formula & symmetry & case & method & remark & surface formation energy [J m⁻²] \\
\hline
Li2SrGeSe4 & I-42m & (110) surface & r2SCAN+rVV10 & - & 0.56 \\
La2Zn12Al5 & R-3m & (11-23) surface & DFT-r2SCAN & - & 1.01 \\
BaSc2(SeO3)4 & P-1 & (010) surface & DFT-r2SCAN & may be polar & 0.53 \\
Sr3Ir & Pnma & (010) surface & r2SCAN+rVV10 & - & 0.45 \\
Mg3Pd2Ga9 & Immm & (100) surface & r2SCAN+rVV10 & - & 1.08 \\
La3Pd4Zn4 & Immm & (001) surface & DFT-r2SCAN & - & 1.08 \\
Cu2Al2Te3Se & C2 & (11-1) surface & r2SCAN+rVV10 & - & 0.53 \\
La2MgNi2 & P4/mbm & (210) surface, NSP calculation & DFT-r2SCAN & - & 0.98 \\